Crystal	Space group	Case	Method	Remark	WF [eV]	experimental value
V9Ir	C2/m, no. 12	(010) surface plane, d_slab = 8.4 Å	r2SCAN	-	4.81	-
Mn2Ir	-	slab model of the (010) surface, approximately 7 Å thick, with Co on the outermost Ir sites	HSE06	doubtful	3.59	-
Co3Al	P-6m2	(11-20) surface, 6.4 Å film	PBEsol	-	4.43	-
PdGaO2	R-3m, no. 166	(11-20) surface plane, d_slab = 7.3 Å	PBEsol	-	4.47	-
NbRu3Ni2Al4	Amm2, no. 38	(010) surface plane, d_slab = 6.3 Å	PBEsol	-	4.87	-
Ni3Sn-type La3Al	P63/mmc, no. 194	(0001) surface plane, d_slab = 5.4 Å	PBEsol	-	3.18	-
FeCoPt2	I4/mmm	(100) surface, 5.7 Å film	HSE06	-	4.85	-
Sc2MnFeCGe2	Cm, no. 8	(010) surface plane, d_slab = 5.5 Å	HSE06	doubtful	4.13	-
CoAu2AgIn	P3m1, no. 156	(11-20) surface plane, d_slab = 8.7 Å	PBEsol	doubtful: the cells may differ in a second way, such as a distortion that only some of them made, so their differences needn't come from the stated change	4.64	-
La2PtCuGe4	Amm2	(010) surface, 8.7 Å film	N12	-	3.33	-
Pb3S2Se	Immm, no. 71	(100) surface plane, d_slab = 6.3 Å	optPBE-vdW	-	4.52	-
Sn2GeSi	P-3m1, no. 164	(10-10) surface plane, H-terminated 7.3 Å slab	LDA	-	4.25	-
AlB2-type VB2	P6/mmm, no. 191	(10-11) surface plane, d_slab = 7.8 Å	HSE06	-	4.45	VB2 (P6/mmm): work function 3.88 eV
YPdBC	P4/nmm, no. 129	(100) surface plane, d_slab = 11.1 Å	PBEsol	-	3.73	-
W2IrRh	-	slab model of the (110) surface, approximately 8 Å thick, with Co on the outermost Rh sites	r2SCAN	doubtful: the cell isn't fully relaxed	4.61	-
NiCu4	I4/mmm, no. 139	(101) surface plane, d_slab = 7.4 Å	vdW-DF-cx	-	4.42	-
YTi2Ga2	I4/mmm, no. 139	(100) surface plane, d_slab = 4.0 Å	HISS	doubtful	3.73	-
Co2AuCuSn4	P-3m1, no. 164	(10-10) surface plane, d_slab = 3.5 Å	HISS	-	4.69	-
CdSb2	P-3m1, no. 164	(0001) surface plane, d_slab = 21.9 Å	r2SCAN	-	5.07	-
CrP2	C2/m, no. 12	(100) surface plane, d_slab = 7.1 Å	PBEsol	-	4.70	-
NiCu	R-3m, no. 166	(10-11) surface plane, d_slab = 6.4 Å	LDA	-	4.89	-
CuBiSeTe	-	neutral Se-on-Cu antisite defect (SeCu) in a sheet, 32 atoms per supercell	HSE06	doubtful	4.68	-
ZrCoSi3	Cmmm	(100) surface, 5.7 Å film	r2SCAN	-	4.73	-
HfTiNbSi6	Imm2, no. 44	(110) surface plane, d_slab = 9.1 Å	r2SCAN	-	3.87	-
WInO4	Cmmm, no. 65	(010) surface plane, d_slab = 3.5 Å	HSE06	-	4.08	-
Nb2W6Mo3	C2/m	(110) surface, 8.8 Å film	HSE06	-	4.38	-
V6Fe7	R-3m	(10-11) surface, 11.8 Å film	r2SCAN	doubtful	4.01	-
Ti4VGe3	I4/mcm, no. 140	(101) surface plane, d_slab = 6.6 Å	PBEsol	-	3.86	-
TaSn	P213, no. 198	(001) surface plane, d_slab = 10.8 Å	PBEsol	-	4.14	-
SrGa5	P6/mmm, no. 191	(11-20) surface plane, d_slab = 6.8 Å	HSE06	-	3.52	-
Rh3Si	I4/mcm, no. 140	(101) surface plane, d_slab = 10.8 Å	LDA	-	5.20	-
Sc2AsSe	R-3m, no. 166	(11-20) surface plane, d_slab = 5.7 Å	r2SCAN+SOC	-	3.55	-